First-principles data

According to PBEsol+D3(BJ), neutral P on the Ga site (next to 4 As) in rhombohedral In₃Ga₂P₂As₃ (No. 160) (30-atom cell, chemical potentials of the pure elements) (remark: doubtful: it includes the strain energy of another functional's geometry) has a formation energy of 2.35 eV.
At the DFT (PBEsol) level, a (100) film of SnP (about 12 Å thick, with Ge for the outermost Sn) shows an electron work function of 5.08 eV.
According to PBE0, monoclinic FeSiO₃ (No. 15) has a largest atomic spin magnetic moment of 3.463 μB.
According to MS2, monoclinic ZrTa₂C₃ (No. 12) has an electronic density of states near the Fermi level (within about 0.4 eV) of 0.280 states/eV per atom.
According to DFT (PBEsol), the (110) face of orthorhombic Fe₂PtNi (No. 47) (4.2 Å thick) has an electron work function of 5.00 eV.
At the vdW-DF-C09 level, a film with its surfaces parallel to the (110) planes of GaP (approximately 8 Å thick, with Sb on the outermost P sites) shows an ionization energy of 3.98 eV.
According to DFT (r2SCAN), a neutral Li-site vacancy (next to 4 Li, 3 Mg and 3 Si) in rhombohedral Li₄CaMgSi₂ (No. 160) (32 atoms per supercell) has an electronic density of states near the Fermi level (within about 0.4 eV) of 0.166 states/eV per atom.
According to PBEsol+SOC, the (0001) face of omega-phase Zr (8.3 Å thick) has an electronic density of states near the Fermi level (within about 0.2 eV) of 1.493 states/eV per atom.